Si2H6* → SiH3SiH2* + H* on Mo(110) precovered with 2.7 N(CH3)2/nm², 1.12 nm² cell
functional: optB88-vdW//rev-vdW-DF2
remark: the same calculation in rev-vdW-DF2 missed its lab check on clean surfaces' barriers; no saddle was found on the path; a reactant or product has no intact minimum; further bonds break past the saddle
maximum energy along the proposed reaction path, relative to the gas-phase reactant: -0.33 eV

polar orthorhombic Hf0.5Zr0.5O2 (space group 29) with a cation-site Si fraction of 6.25%, (111) film at -1% biaxial strain, one quasi-random Hf15Zr15Si2O64 cell, uniform polarization reversal through the tetragonal structure
functional: HSE06 on r²SCAN+rVV10 geometries
remark: not checked against measurements; the path passes a structure below both polar states; the tetragonal structure is distorted
energy barrier for polarization reversal: 15.1 meV per formula unit

CF3COOH adsorbed on W(110)-(2×1)-O with 0.5 ML O in threefold hollows, coverage 0.88 per nm², intact
functional: r²SCAN+rVV10
remark: not checked against measurements
adsorption energy E_ads (negative = exothermic): -1.52 eV

ScCl3/Al(CH3)2Cl/H2 thermal ALD of Al3Sc (dosed in that order) on Al/Sc-terminated Al3Sc(111), doses: 10 Pa for 2 s then 100 Pa for 10 s then 100 Pa for 10 s, with 5 s purges
functional: a mean-field microkinetic model on r²SCAN+rVV10//rev-vdW-DF2 (worse than guessing on published processes)
remark: this model missed its lab check; saturation is unsure, as dense layers rebuild the surface; the cycles deposit an excess of the co-reactant's metal, with solid C favoured; the co-reactant alone keeps depositing its own metal
net growth per cycle (GPC) of Al at 300 °C: 1.4 atoms/nm²
net growth per cycle (GPC) of Sc at 300 °C: 0.00 atoms/nm²
net growth per cycle (GPC) of Al at 400 °C: 120 atoms/nm²
net growth per cycle (GPC) of Sc at 400 °C: 0.066 atoms/nm²

O interstitial in an Pt(111)/amorphous ZrO2/Pt(111) stack, 3.7 Å inside the electrode from interface 1, 9.9×10¹³ per cm²
functional: DFT-r2SCAN
remark: one site in one model; only its sign was checked against measurements
ΔΦB,n (> 0 when the effective work function increases): -0.11 eV

Ge [Fd-3m, #227], Ge-site P at the (111) ISF, charge 0, with its carrier, as in a heavily doped crystal
functional: r²SCAN (VASP)
relaxation volume far from the fault: 2.8 Å^3

Ag adatom on Ag(111), ε_biax = −1.5%
functional: transition-state theory on PBEsol with r²SCAN+rVV10's prefactor
remark: not checked against measurements; only a scale, as the barrier is under 3 kT
k_hop per path along the easiest direction (T = 25 °C): 1.2e+11 s⁻¹
k_hop per path along the easiest direction (T = 100 °C): 2e+11 s⁻¹
k_hop per path along the easiest direction (T = 250 °C): 3.4e+11 s⁻¹
k_hop per path along the easiest direction (T = 400 °C): 4.6e+11 s⁻¹

β-Si3N4(0001) with 6.0 NH2 and 6.0 NH per nm², reaction N-Ta(NMe2)4* + NH3 → N-Ta(NH2)(NMe2)3* + HNMe2 (co-reactant's ligand exchange; following N-H* + Ta(NMe2)5 → N-Ta(NMe2)4* + HNMe2; the grafted Ta is bonded to one NH of the surface), 1.50 nm² cell
functional: transition-state theory on HSE06-D3(BJ)//r²SCAN+rVV10
remark: r2SCAN+rVV10 missed its lab check on barriers
log k (base 10, s⁻¹) referenced to the adsorbed state, T = 300 °C: 3.3
log k (base 10, s⁻¹) referenced to the adsorbed state, T = 400 °C: 4.4

gas-phase reaction WCl5(OMe) → WCl5 + OMe
functional: a collision-limit estimate on PBE0-D3(BJ)
remark: not checked against measurements; spin-orbit coupling is treated only roughly
log₁₀ of the upper-bound high-pressure-limit rate coefficient in s⁻¹ at 200 °C: -9.4
log₁₀ of the upper-bound high-pressure-limit rate coefficient in s⁻¹ at 300 °C: -4.5
log₁₀ of the upper-bound high-pressure-limit rate coefficient in s⁻¹ at 400 °C: -1.1

B dopant on the Ga sublattice at the (21-30)-plane 180° domain wall in wurtzite GaN, an IDB* with a kink every 2½ cells, whose step moves those kinks, charge 0, one defect per 87 Å² of wall
functional: HSE06 on r²SCAN+rVV10 geometries
remark: not checked against measurements
migration barrier for the domain-wall step through the defect, easier direction: 0.999 eV
Ea for the wall step through the defect, harder direction: 1.001 eV
overall energy barrier for the domain wall to pass the defect, easier direction: 1.419 eV
overall DW propagation barrier across the defect site (harder direction): 1.419 eV
pristine-wall migration barrier for the same area of wall: 1.137 eV

single Rh adatom on a 1-ML pseudomorphic Rh film on Ir(111)
functional: transition-state theory on RPBE with r²SCAN+rVV10's prefactor
remark: not checked against measurements; functionals disagree on its spin; the added element's arrangement is assumed; only a scale, as the barrier is under 3 kT
k_hop per path along the easiest direction (T = 250 °C): 1.1e+11 s⁻¹
k_hop per path along the easiest direction (T = 400 °C): 2.1e+11 s⁻¹

freestanding (111)-oriented nonpolar Pbcn ZrO2 thin film with a thickness of 4 cation layers, indexed on a 5.0 × 5.6 × 5.2 Å cell, bare
functional: r²SCAN+rVV10
remark: not checked against measurements; the Pbcn crystal isn't quite a minimum; it may have no barrier to the lower form; only metastable
distance between cation planes 1 and 2, counting inward from the surface (average of top and bottom faces): 3.048 angstrom
distance between cation planes 2 and 3, counting inward from the surface (average of top and bottom faces): 3.060 angstrom